Computed values

H/Si$_{0.5}$Ge$_{0.5}$(100)-(2×1) at a coverage of one H on each dimer atom, etch step (*Ge)(*GeH)(*Si)SiF + HF(g) + H2O(g) → (*GeH)(*Si)SiF2 + *GeH + H2O(g) (HF breaking the Si-Ge back bond, with H2O as the proton's relay), 1.22 nm² surface cell, reaction at Si breaking its 2.39 Å bond, initial-state bond distances 1.61 Å (F), 2.36 Å (Si), 2.39 Å (Ge) and 2.46 Å (Ge) / r2SCAN+rVV10 (remark: one random arrangement of the alloy) / new Si-F bond length in the product: 1.60 Å / new Ge-H bond length in the product: 1.54 Å
N$_{2}$* on Hf/N-terminated HfN(100) / detailed balance with unit sticking on r2SCAN+rVV10//rev-vdW-DF2 (remark: the same calculation in rev-vdW-DF2 missed its lab check on binding energies; the program warned about an electronic state) / log₁₀ of the desorption rate coefficient in s⁻¹ at 200 °C: 7.1 / log₁₀ of the desorption rate coefficient in s⁻¹ at 300 °C: 8.4 / log₁₀ of the desorption rate coefficient in s⁻¹ at 400 °C: 9.3
Ti in place of one Pd atom 1.9 Å below the Pd(100) surface / rev-vdW-DF2 / height of the titanium atom over the uppermost atoms of the pristine surface: -1.85 Å / distance of Ti from the ideal lattice position: 0.08 Å / shortest d(Ti–Pd): 2.66 Å / Bader effective charge of Ti: 1.49 e / maximum displacement of the host atoms: 0.04 Å
gaseous SnMe3(iPr), name: isopropyltrimethyltin / binary-encounter-Bethe (BEB) theory on Hartree-Fock orbitals with an ωB97M-V threshold (remark: not checked against measurements) / 70 eV total electron ionisation (EI) cross-section: 21.1 Å² / 100 eV total electron ionisation (EI) cross-section: 20.3 Å² / 200 eV total electron ionisation (EI) cross-section: 15.7 Å² / 500 eV total electron ionisation (EI) cross-section: 9.05 Å² / 1000 eV total electron ionisation (EI) cross-section: 5.44 Å²